Computed values

* silicon (001) (clean, 2x1 reconstruction), band of the rock of SiH2 bonded to two Ge (one mode per cell) at the reacting site after the step SiH2(g) → SiH2* (at neighbouring atoms of two dimers in one row (bare Ge and bare Ge)), cell covering 2.4 square nanometres: DFT-PBEsol (remark: not checked against measurements; the product may have lower forms) infrared intensity (per cell, field normal to the surface) 0.5 km/mol
* amorphous SiO2 with 4.1 OH/nm², band of the Si-O stretch of OH bonded to Si (mixed with the motion of the slab's own bonds; the lower in wavenumber of 2 such; one mode per cell) at the reacting site before the step O-H* + O-SiMe2(NMe2)* → (O)2SiMe2* + HNMe2 (earlier: SiMe2(NMe2)2 binds at O-H and loses NMe2 as HNMe2), cell covering 1.5 square nanometres: DFT-PBEsol (remark: not checked against measurements; one small patch, and a learned potential made the glass) infrared intensity (per cell, field normal to the surface) 5.5 km/mol
* β-Si3N4(0001) with 6.0 NH2 and 6.0 NH per nm², band of the umbrella of CH3 bonded to C (2 modes per cell) at the reacting site after the step N-H* + Hf(MeCp)2Me(OMe) → N-Hf(MeCp)2(OMe)* + CH4, 1.5 nm² cell: r²SCAN+rVV10 (remark: not checked against measurements; the product may have lower forms) infrared intensity (per cell, field normal to the surface) 0.9 km/mol
* amorphous Al2O3 with 7.2 OH/nm², band of the O-H stretch of OH bonded to two Al (the 3rd highest in wavenumber of 3 such; one mode per cell), cell covering 1.1 square nanometres: DFT-PBEsol (remark: not checked against measurements; one small patch, and a learned potential made the glass) infrared intensity (per cell, field normal to the surface) 91 km/mol